According to r2SCAN+rVV10, a TiO₂/GeO₂ superlattice (anatase structure, (100) orientation) (alternating 1 and 1 cation planes, zero stress) (remark: not checked against measurements) has an energy relative to 0.5 anatase TiO2 + 0.5 rutile GeO2 of 183.1 meV per formula unit.